Calculated properties

We ran HSE06-D3(BJ)//r2SCAN+rVV10 on the reaction Ti(Me2amd)2* + 2 F* → Ti vacancy + TiF2(Me2amd)2(g) (Me2amd = N,N'-dimethylacetamidinate) at a top Ti atom (originally bonded to 4 O and 2 F) on fluorinated anatase TiO2(101), with 10.3 F per nm² (1.16 nm² cell) (remark: not checked against measurements; a state may be metastable) and found that its desorption energy (E$_{des}$) of the etch product is 3.77 eV.

When a surface O atom (bonded to H and 3 In; 0.9 Å below the adsorbate-free surface's top heavy atom) beside reacted HBr (split into Br (on In) and H (on O)) on hydroxylated cubic bixbyite In$_2$O$_3$(111) (3.4 bridging OH/nm²) (coverage 0.56 × 10¹⁴ cm⁻²) is calculated with HSE06 ΔSCF on r2SCAN+rVV10 geometries (remark: its lab check passed, but had no case like this; other products may be lower), the E$_B$(O 1s) (adsorbate-free surface E$_{vac}$ = 0, calibrated to one experimental line) is 536.23 eV and the O 1s CLS relative to the substrate component is 2.40 eV.

When near-interface N_O in an a-Al$_2$O$_3$/a-InGaZnO$_4$ stack (6.6 angstroms inside the InGaZnO$_4$ (amorphous) from interface 2) is calculated with HSE (remark: one site in one model; a metastable level; the glass itself may hold the carrier; includes a wider rearrangement of the stack; an unsure charge correction; this method missed its lab check), the +5/+4 trap level above the valence band edge of amorphous InGaZnO$_4$ is 2.35 eV.

We ran r2SCAN molecular dynamics on one impact of a neutral 25 eV Ar atom on amorphous Al$_2$O$_3$ with no surface termination (normal incidence, impact line 0.79 Å from an O atom 0.6 Å below the top and 0.88 Å from an Al atom 1.2 Å below the top, slab at 0 K) (remark: not checked against measurements; one trajectory, not a mean; a learned potential made the glass) and found that its outgoing kinetic energy of the scattered argon projectile is 1.69 eV, its final-to-initial energy ratio of scattered Ar is 6.8 %, its final polar angle of the scattered Ar atom relative to the surface normal is 52 deg and its Ar scattering angle on reflection (0 = undeflected) is 128 deg.

We ran r²SCAN on an O atom (of a hydroxyl; neighbours Ga at 1.88 Å (which has 4 O), In at 2.11 Å (4 O); H at 1.005 Å; 1.0 Å from the defect) at interstitial H (charge +1; as a hydroxyl; nearest metals Ga at 2.4 Å, Ga at 2.5 Å, In at 2.6 Å, Ga at 2.7 Å and In at 3.0 Å) in amorphous InGaZnO_x (In/Ga/Zn molar ratio 1/2/1) (remark: such values missed their lab check; a learned potential made the glass) and found that its C_Q (e²qQ/h) of ¹⁷O is 5.26 MHz and its asymmetry η$_Q$ of the quadrupole coupling tensor is 0.54.

When missing O atom with S added, near the boundary of amorphous Al$_2$O$_3$ on amorphous SiO$_2$ (0.6 angstroms inside the Al$_2$O$_3$ (amorphous) from interface 1) is calculated with HSE (remark: one site in one model; this method missed its lab check), the isotropic hyperfine coupling constant A$_{iso}$ of the 33S nucleus with the most spin density, charge state +1 is 37.0 MHz.

We ran rev-vdW-DF2 on the atomic H adsorbate on the Pd(111) slab (weakest-bound H at 10.1 atoms/nm² (6/cell), most stable site, others still adsorbed) and found that its height of the hydrogen atom over the uppermost atoms of the pristine surface is 0.90 Å, its shortest H–Pd distance is 1.81 Å, its d(H–H) to the nearest other atom of the adlayer is 2.76 Å and its Bader charge on H is -0.06 e.

We ran r²SCAN on O hopping along the coincidence-site interface of Rh(111) with Si-terminated cubic 3C-SiC(111) (4:3 heterointerface supercell, azimuthal angle 30°, misfit strain of 0.7% and 0.7% accommodated in SiC) (remark: this method missed its lab check; an idealized interface) and found that its total activation energy for diffusion along [$\bar{1}$01] is 1.93 eV, its total activation energy for diffusion along [1$\bar{2}$1] is 1.93 eV, its activation energy in the easiest direction minus the bulk value is 0.40 eV and its ΔQ + E$_{seg}$ for the direction of lowest activation energy, with ΔQ = Q$_{gb}$ − Q$_{bulk}$ is -1.52 eV.